Simulation summary

HSE predicts that Hᵢ in Cu₂CdSnSe₂S₂ (space group C2) has a charge-state transition level (+1/0) referenced to the VBM of 0.86 eV and a charge-state transition level (+1/0) under the CBM of 0.00 eV.

r2SCAN+rVV10 with HSE06 band edges predicts that Hᵢ in HgIn₄P₄S (space group R3m) has a charge-state transition level (+1/0) referenced to the VBM of 1.16 eV and a charge-state transition level (+1/0) under the CBM of 0.01 eV.